{"compound": "chromium gallium carbide MAX phase", "system": "plane: (0 0 1), along: 1 0 0", "method": "GGA-PBEsol", "ideal shear stress τ_max [GPa]": 9.74, "shear strain at maximum shear stress [%]": 10}
{"compound": "V2GaC", "space_group": "P63/mmc", "system": "plane: (0 0 1), along: 1 0 0", "method": "GGA-PBEsol", "ideal shear stress τ_max [GPa]": 13.98, "shear strain at maximum shear stress [%]": 15}